Computed values

Crystal  Symmetry  System  Method  Result
Ti<sub>5</sub>Mo<sub>4</sub>  #164  -2.4% (10-10) biaxial strain  PET-OMat-S (machine-learned potential)  V/N 15.9 Å3/atom
ordered Zr<sub>0.25</sub>Ti<sub>0.75</sub>N  #221  -  LDA (VWN)  density of states within about 0.2 eV of the Fermi energy 0.444 states/eV per atom